Computed values

We ran r²SCAN+rVV10 on Hf<sub>0.5</sub>Zr<sub>0.5</sub>O<sub>2</sub> in the monoclinic P21/c structure, Ge content 6.25% of cation sites, uncompensated oxygen-vacancy content 1.56% of oxygen sites (zero stress, one Hf<sub>15</sub>Zr<sub>15</sub>Ge<sub>2</sub>O<sub>63</sub> special quasirandom structure (SQS)) and found that its effective coordination number (ECN) of Ge is 4.3, its d<sub>mean</sub>(Ge), bond length is 1.948 Å, its effective coordination number (ECN) of Hf is 6.6, its d<sub>mean</sub>(Hf), bond length is 2.124 Å, its effective coordination number (ECN) of Zr is 6.5 and its d<sub>mean</sub>(Zr), bond length is 2.129 Å.
When antipolar orthorhombic (Pbca) Hf0.5Zr0.5O2 with Ge on 6.25% of the cation sites (clamped to the polar phase's (111) plane at -2% biaxial strain, in its own lowest orientation, one quasi-random Hf15Zr15Ge2O64 cell) is calculated with r²SCAN+rVV10, the effective coordination number (ECN) of Ge is 5.8, the d<sub>mean</sub>(Ge), bond length is 1.939 Å, the effective coordination number (ECN) of Hf is 6.8, the d<sub>mean</sub>(Hf), bond length is 2.123 Å, the effective coordination number (ECN) of Zr is 6.8 and the d<sub>mean</sub>(Zr), bond length is 2.134 Å.